First-principles data

Formula; Symmetry; Theory; Remark; E_form [eV atom⁻¹]
YScGa6; P4/mmm, No. 123; DFT (r2SCAN); -; -0.53
Cs2Sr2AsSb; P4mm; SevenNet-0 (machine-learned potential); doubtful: it relaxed to a cell whose proportions differ from the given one's by over 8%; -0.76